Simulation summary

| Compound | System | Method | Remark | Rice-Wang change in the work of separation per solute atom (negative if embrittling) (solute at its most stable site on either fracture surface) [eV] | Change in the work of separation per area (solute at its most stable site on either fracture surface) [J/m²] |
|---|---|---|---|---|---|
| fluorine at the Σ7 (321)[-111] symmetric tilt grain boundary in fcc copper | one solute atom per 0.96 nm² | r2SCAN | only its sign was checked against measurements | -1.70 | -0.28 |